Ba2OSb2Sr2 (space group No. 139)
functional: DFT (r2SCAN)
V/N: 33.2 Å3/atom

AcCoN3 (space group No. 12)
functional: DFT (r2SCAN)
mass density: 6.49 g/cc
E_compound − E_competing phases: -5 meV atom⁻¹
cohesive energy Ec: 5.09 eV atom⁻¹

tetragonal H2Zr
functional: DFT (r2SCAN)
total magnetic moment per atom: 0.00 Bohr magnetons per atom

Ag2GeLi (space group No. 225)
functional: DFT (r2SCAN)
formation energy per atom: -0.11 eV atom⁻¹

Ag2CdPd (space group No. 139)
functional: DFT (PBEsol)
total magnetic moment per atom: 0.00 Bohr magnetons per atom

Ga3Mn2Th (space group No. 191)
functional: DFT (r2SCAN)
E_compound − E_competing phases: 46 meV atom⁻¹
electronic DOS g(EF): 0.53 per eV per atom

Ho2Sb3Te (space group No. 99)
functional: r²SCAN+rVV10
intraband plasma frequency maximised over crystal directions: 4.89 eV
ħω_p,max − ħω_p,min: 2.63 eV

Cl2Yb (space group No. 225)
functional: r²SCAN+rVV10
mass density: 5.52 g/cc
E_compound − E_competing phases: 46 meV atom⁻¹
cohesive energy Ec: 4.27 eV atom⁻¹
experiment: Cl2Yb (Pbca): density = 5.27 g/cm³

CaRhSi2 (space group No. 63)
functional: DFT (PBEsol)
formation energy per atom: -0.77 eV atom⁻¹

YHSe (space group P63/mmc), temperature: 300, carriers: holes, doping: 19
functional: DFT (r2SCAN)
deformation potential constant for holes: 1.1 eV
optical dielectric constant (AMSET input): 7.6
static dielectric constant used in AMSET: 15.4
effective energy of the polar optical phonons: 38 meV
longitudinal elastic stiffness given to AMSET: 175 GPa

BaPtCdIn2 (space group I4mm)
functional: anisotropic Eliashberg theory in PBEsol
Tc obtained by solving the anisotropic Eliashberg equations: 1.5 K

trirutile O6Ta2V
functional: DFT (r2SCAN)
maximum local magnetic moment: 2.06 μ_B
μ_0M_s: 0.00 T
lowest energy among non-FM spin configurations, referenced to FM: -16 meV per magnetic atom

Na2S (space group No. 194)
functional: r²SCAN+rVV10 with independent particles and HSE06's gap, at long wavelengths
long-wavelength birefringence in the independent-particle approximation: 0.005
zero-frequency IPA refractive index n(0): 1.95

Ga2ZnZr (space group No. 123)
functional: isotropic Eliashberg theory in PBEsol
isotropic Migdal–Eliashberg critical temperature: 0.0 K

Pd6Po2Sn (space group No. 107)
functional: DFT (r2SCAN)
computed E_gap: 0.00 eV

NaHoS2 (space group R-3m)
functional: r²SCAN+rVV10
remark: 4f moments left out
total magnetic moment per atom: 0.00 Bohr magnetons per atom